DFT results

Calculations on a defect pair of an O interstitial and antisite Si on the C sublattice in 4H-SiC in P6₃mc (4H structure, charge state -2, at the carbon site coordinated by 4 silicon atoms at 1.88 to 1.90 Å) with DFT-r2SCAN (remark: such values missed their lab check) yield a C 1s BE(defective) − BE(pristine), initial state only, 2-atom mean for the lower-valued of 2 kinds of site at 2.6 Å from the defect centre of -1.45 eV, an initial-state ΔEB(C 1s) w.r.t. perfect crystal (avg. of 2 atoms at r = 2.6 Å from defect center, higher-valued of 2 site types at this r) of -1.10 eV, an initial-state shift in C 1s core-electron binding energy (ΔCEBE) from its perfect-crystal value, for a single atom 3.4 Å from the defect center of -1.44 eV and an average change in carbon 1s binding energy from its perfect-crystal value for 2 atoms 4.0 Å from the defect center (initial-state approximation) of -0.56 eV. With DFT-r2SCAN, we obtain for a defect pair of a substitutional O atom and a substitutional Ge atom in C in Fd3̄m (charge state +2) (remark: such values missed their lab check; one k-point can split like atoms by about 0.3 eV) an average change in carbon 1s binding energy from its perfect-crystal value for 3 atoms 2.0 Å from the defect center (initial-state approximation) of 3.87 eV, an average change in carbon 1s binding energy from its perfect-crystal value for 3 atoms 2.2 Å from the defect center (initial-state approximation) of 0.77 eV, an average change in carbon 1s binding energy from its perfect-crystal value for 6 atoms 2.6 Å from the defect center (initial-state approximation) of 1.94 eV, an average change in carbon 1s binding energy from its perfect-crystal value for 3 atoms 3.1 Å from the defect center (initial-state approximation) of 1.78 eV and an average change in carbon 1s binding energy from its perfect-crystal value for 3 atoms 3.3 Å from the defect center (initial-state approximation) of 1.42 eV.